Simulation summary

We ran DFT (PBEsol) on monoclinic MoRuNb2 (C2/m) and found that its Poisson's ratio (Voigt–Reuss–Hill average) is 0.318, its longitudinal sound velocity v_l (polycrystalline) is 6.107 km/s, its aggregate shear-wave velocity V_S is 3.155 km/s and its Debye temperature Θ_D from the average sound velocity is 418.9 K.